DFT results

LaCO in C2/m, monoclinic was studied in DFT-r2SCAN, where its theoretical minimum direct band gap equals 3.341 eV.

CuSnSb2 (110) in I-42d, tetragonal (6.5 Å thick film) was studied in DFT-PBEsol, where its work function Φ equals 4.74 eV.

Within DFT-r2SCAN, Ta2NbIn2Se6 (10-11) in R32, rhombohedral (5.1 Å thick film) is found to have an average nearest-neighbor distance of 2.606 Å, a vertical distance between the film's topmost and bottommost nuclei of 4.960 Å and a closest atom–atom distance of 2.497 Å.

Within DFT-r2SCAN, Fe2Ni5 (001) in C2/c, monoclinic (12.7 Å thick film) is found to have a density of states within about 0.2 eV of the Fermi energy of 0.894 states/eV per atom, a spin polarization around the Fermi energy of -66.79 % and a largest local magnetic moment (spin contribution) of 3.299 Bohr magnetons.